First-principles data

1. tetragonal Zr4MoAl3 in I4/mmm: OFR2 ΔE_f -0.36 eV atom⁻¹
2. KCdSbBr6 in P312: PBEsol+D3(BJ) ΔE_f -1.19 eV atom⁻¹
3. InGa2AlAs4 in P3m1: LDA ΔE_f -0.31 eV atom⁻¹
4. Ti2Rh4SiGe in Cmmm: r²SCAN+SOC ΔE_f -0.89 eV atom⁻¹
5. monoclinic Ba6S5 in C2/m: PET-MAD-S 1.6+D3(BJ) (machine-learned potential) ΔE_f -2.27 eV atom⁻¹
6. triclinic SbP3O4F4 in P1: r²SCAN+D3(BJ) ΔE_f -2.00 eV atom⁻¹
7. cubic Ba2ZnGe in Fm-3m: r2SCAN ΔE_f -0.43 eV atom⁻¹
8. γ′-Fe3PtN: r2SCAN ΔE_f -0.22 eV atom⁻¹
9. monoclinic K3In2I5 in C2/m: PBEsol ΔE_f -1.19 eV atom⁻¹
10. monoclinic Rb2KTlCl4 in P2/m: revTPSS (remark: doubtful: it includes the strain energy of another functional's geometry) ΔE_f -1.74 eV atom⁻¹
11. tetragonal LaPtGe2Sn in I4mm: r2SCAN ΔE_f -0.73 eV atom⁻¹
12. Y4Fe4BC3 in I4mm: LDA (remark: doubtful: it includes the strain energy of another functional's geometry) ΔE_f -0.33 eV atom⁻¹